At the HSE level, nitrogen incorporated in place of oxygen in the amorphous InGaZnO4 network (oxygen position formerly bound to one zinc (1.97 Å) and three indium atoms (2.06, 2.20, 2.21 Å)) (remark: a learned potential made the glass; not checked against measurements, and a related check on crystals missed; a single hole may be bound too weakly; one site in one model) shows an effective correlation energy U of 0.56 eV.